{"compound": "AlCu", "space_group": "P-6m2", "method": "r²SCAN", "mean Bader charge (Cu) [e]": -0.96, "mean Bader charge (Al) [e]": 0.96}
{"compound": "HfMnZn11", "space_group": "C2/m", "method": "r²SCAN", "mean Bader charge (Hf) [e]": 1.47, "mean Bader charge (Mn) [e]": 0.28, "mean Bader charge (Zn) [e]": -0.16}
{"compound": "C13H18N6O", "space_group": "P-1", "method": "r2SCAN+rVV10", "mean Bader charge (C) [e]": 0.55, "mean Bader charge (H) [e]": 0.10, "mean Bader charge (O) [e]": -1.20, "mean Bader charge (N) [e]": -1.27}
{"compound": "Tl3CeSc2S6", "space_group": "C2/m", "method": "r2SCAN+rVV10", "mean Bader charge (Tl) [e]": 0.61, "mean Bader charge (Ce) [e]": 1.86, "mean Bader charge (Sc) [e]": 1.87, "mean Bader charge (S) [e]": -1.24}
{"compound": "In4Rh5Sc", "space_group": "P4/mmm", "method": "r²SCAN", "mean Bader charge (Sc) [e]": 1.59, "mean Bader charge (Rh) [e]": -0.84, "mean Bader charge (In) [e]": 0.66}
{"compound": "O15Sr5Ti4Zr", "space_group": "Cmmm", "method": "r²SCAN", "mean Bader charge (Sr) [e]": 1.63, "mean Bader charge (Zr) [e]": 2.63, "mean Bader charge (Ti) [e]": 2.34, "mean Bader charge (O) [e]": -1.34}
{"compound": "Mg2PdZn2", "space_group": "C2/c", "method": "r²SCAN", "mean Bader charge (Mg) [e]": 1.55, "mean Bader charge (Pd) [e]": -1.79, "mean Bader charge (Zn) [e]": -0.65}
{"compound": "C14H13N2O6V", "space_group": "P-1", "method": "r2SCAN+rVV10", "mean Bader charge (N) [e]": -0.85, "mean Bader charge (H) [e]": 0.07, "mean Bader charge (V) [e]": 2.26, "mean Bader charge (C) [e]": 0.36, "mean Bader charge (O) [e]": -1.08}
{"compound": "Ti2CrFeIr2Al2", "space_group": "P-4m2", "method": "r²SCAN", "mean Bader charge (Ti) [e]": 1.43, "mean Bader charge (Cr) [e]": 0.27, "mean Bader charge (Fe) [e]": -0.55, "mean Bader charge (Ir) [e]": -3.12, "mean Bader charge (Al) [e]": 1.83}
{"compound": "Pd3SnY4", "space_group": "Pmm2", "method": "r²SCAN", "mean Bader charge (Y) [e]": 1.64, "mean Bader charge (Pd) [e]": -1.69, "mean Bader charge (Sn) [e]": -1.51}
{"compound": "FeSb3", "space_group": "Im-3", "method": "r²SCAN", "mean Bader charge (Fe) [e]": 0.08, "mean Bader charge (Sb) [e]": -0.03}
{"compound": "Zn2Ga3Al6", "space_group": "R-3m", "method": "r²SCAN", "mean Bader charge (Zn) [e]": -0.43, "mean Bader charge (Ga) [e]": -0.43, "mean Bader charge (Al) [e]": 0.36}
{"compound": "Ag5BiSe4", "space_group": "C2/m", "method": "r²SCAN", "mean Bader charge (Ag) [e]": 0.31, "mean Bader charge (Bi) [e]": 1.14, "mean Bader charge (Se) [e]": -0.67}
{"compound": "Co6O11Sr", "space_group": "P6_3/mmc", "method": "r2SCAN+U", "mean Bader charge (Sr) [e]": 1.65, "mean Bader charge (Co) [e]": 1.58, "mean Bader charge (O) [e]": -1.01}
{"compound": "GePdS3", "space_group": "C2/m", "method": "r2SCAN+rVV10", "mean Bader charge (Pd) [e]": 0.38, "mean Bader charge (Ge) [e]": 1.38, "mean Bader charge (S) [e]": -0.59}
{"compound": "Pa2S5", "space_group": "C2/c", "method": "r²SCAN", "mean Bader charge (Pa) [e]": 2.35, "mean Bader charge (S) [e]": -0.94}
{"compound": "AgBa6In2N", "space_group": "P2_1/c", "method": "r²SCAN", "mean Bader charge (Ba) [e]": 1.12, "mean Bader charge (Ag) [e]": -1.06, "mean Bader charge (In) [e]": -1.90, "mean Bader charge (N) [e]": -1.87}
{"compound": "elpasolite F6K2NaSc", "method": "r²SCAN", "mean Bader charge (K) [e]": 0.91, "mean Bader charge (Na) [e]": 0.90, "mean Bader charge (Sc) [e]": 2.22, "mean Bader charge (F) [e]": -0.82}
{"compound": "AlGa3Ru4", "space_group": "Pmmm", "method": "r²SCAN", "mean Bader charge (Ru) [e]": -0.92, "mean Bader charge (Ga) [e]": 0.54, "mean Bader charge (Al) [e]": 2.08}
{"compound": "CH3EuO7S", "space_group": "P4_1", "method": "r2SCAN+rVV10", "mean Bader charge (Eu) [e]": 2.26, "mean Bader charge (H) [e]": 0.46, "mean Bader charge (C) [e]": 1.68, "mean Bader charge (S) [e]": 4.13, "mean Bader charge (O) [e]": -1.35}
{"compound": "Ge4La2Rh3Sc", "space_group": "P-4m2", "method": "r²SCAN", "mean Bader charge (La) [e]": 1.56, "mean Bader charge (Sc) [e]": 1.52, "mean Bader charge (Rh) [e]": -0.97, "mean Bader charge (Ge) [e]": -0.43}
{"compound": "C8H2Br4S2", "space_group": "C2/c", "method": "r2SCAN+rVV10", "mean Bader charge (C) [e]": -0.10, "mean Bader charge (H) [e]": 0.10, "mean Bader charge (S) [e]": 0.36, "mean Bader charge (Br) [e]": -0.02}
{"compound": "Zr5Rh4Zn", "space_group": "P4/mmm", "method": "r²SCAN", "mean Bader charge (Zr) [e]": 1.49, "mean Bader charge (Rh) [e]": -1.60, "mean Bader charge (Zn) [e]": -1.03}
{"compound": "Pa2Si3Zn", "space_group": "P-6m2", "method": "r²SCAN", "mean Bader charge (Pa) [e]": 1.52, "mean Bader charge (Zn) [e]": -0.54, "mean Bader charge (Si) [e]": -0.84}